DFT results

We ran LAK on carbon diselenide [Pa-3, #205] and found that its computed Eg is 2.61 eV. When Al5 N2 P2 Sb1 [I-4m2, #119] is calculated with DFT-r2SCAN, the crystal density is 3.406 g/cm3, the mean nearest-neighbor separation is 2.144 Å, the a is 3.577 Å and the c is 26.42 Å. When Co5 Ni1 Pd4 [P3m1, #156] is calculated with OFR2, the magnetic moment is 1.11 μ_B/atom. We ran DFT-PBEsol on Mg2 S5 Se3 Zn6 [P3m1, #156] and found that its formation energy from the elements is -0.88 eV per atom. When Ba3LaZn4 [P4/mmm] is calculated with DFT-HSE06, the density of states N(E) averaged over approximately EF ± 0.2 eV is 0.562 states/eV per atom. When Mg1 Pd2 Zr1 [P6₃/mmc, #194] is calculated with DFT-PBEsol, the C33 is 223.6 GPa, the C44 is 32.85 GPa, the Poisson's ratio (Hill) is 0.359, the longitudinal wave speed cL in a polycrystal is 4.898 km s⁻¹, the isotropic aggregate VS is 2.297 km s⁻¹ and the θD^el is 296.4 K. We ran DFT-r2SCAN on CdZr3O [Cmcm] and found that its θD^el is 389.5 K. We ran rVV10 on Nb1 S1 Se7 Sn3 [P3m1, #156] and found that its C33 is 38.11 GPa, its C44 is 10.02 GPa and its Poisson's ratio (Hill) is 0.273. We ran DFT-PBEsol on Zr4Ta4SiGe3 [Pm] and found that its cell volume per atom is 17.9 Å^3/atom. When Fe1 O3 Ru1 [R3c, #161] is calculated with CHGNet 0.3.0 (machine-learned potential) (remark: doubtful: it relaxed to a cell whose proportions differ from the given one's by over 8%), the cell volume per atom is 10.8 Å^3/atom. When Co3 Fe1 Si2 [C2/m, #12] (C2/m ordering, 41% unlike pairs) is calculated with DFT-PBEsol, the computed Eg is 0.00 eV. We ran DFT-PBEsol on Ca1 O4 Sr1 Ti1 [Cmcm, #63] and found that its arithmetic mean of the Voigt and Reuss shear moduli is 64.37 GPa, its Young's modulus (Voigt–Reuss–Hill average) is 168.2 GPa, its Poisson's ratio (Hill) is 0.306, its longitudinal wave speed cL in a polycrystal is 7.226 km s⁻¹ and its isotropic aggregate VS is 3.818 km s⁻¹. We ran HSEsol on As1 Se4 Tl3 Zn1 [P1, #1] and found that its computed Eg is 0.67 eV. We ran r2SCAN+D3(BJ) on YPd2Tl3 [P6/mmm] and found that its formation energy from the elements is -0.18 eV per atom. We ran DFT-PBEsol on Cd3GeS3Te [Amm2] (-4.5% biaxial strain in the (001) plane) and found that its directional harmonic mean hole mass ⟨1/mh*⟩⁻¹ is 0.479 mₑ, its strain energy is 17.37 meV/atom and its mean in-plane normal stress in the tension-positive convention is -2.444 GPa. When As4 S1 Sc6 Te1 [C2/m, #12] is calculated with r2SCAN+D3(BJ)-ATM, the cell volume per atom is 20.5 Å^3/atom. We ran DFT-r2SCAN on C2 Ga1 Hg1 Mn4 [P-6m2, #187] and found that its formation energy from the elements is -0.11 eV per atom. When C₁₆H₁₁BrO [P1, #1] is calculated with HSE06+D3, the crystal density is 1.614 g/cm3, the mean nearest-neighbor separation is 1.173 Å, the a is 3.971 Å, the b-axis lattice constant is 6.491 Å, the c is 12.45 Å and the Br-site bond distance averaged over the first neighbor shell is 1.884 Å. When TiZrVTe6 [Cm] (+1.6% biaxial strain in the (001) plane, other dimensions held) is calculated with r2SCAN+rVV10, the mean nearest-neighbor separation is 2.786 Å, the shortest Zr nearest-neighbour distance is 2.849 Å and the longest center-to-vertex distance in the Zr coordination polyhedron is 2.917 Å. When Ba4Hg2AsP3 [P1] (P1 order with 44% unlike pairs) is calculated with MACE-MPA-0 (machine-learned potential), the bulk modulus B is 36 GPa. We ran EV93 on As2 P1 Sb1 Si2 Sn2 [C2, #5] and found that its density of states N(E) averaged over approximately EF ± 0.2 eV is 0.140 states/eV per atom. When Cu2 Ni1 [Cmmm, #65] is calculated with PET-OMat-S (machine-learned potential), the cell volume per atom is 11.4 Å^3/atom. When Ba2 In1 O4 [I4/mmm, #139] is calculated with DFT-HSE06, the bulk modulus B is 98 GPa. When Co2 Hf1 In2 Ir2 Zr1 [P-4m2, #115] (-2.4% (001) biaxial strain, out-of-plane dimension fixed) is calculated with DFT-PBEsol, the magnetic moment is 0.23 μ_B/atom.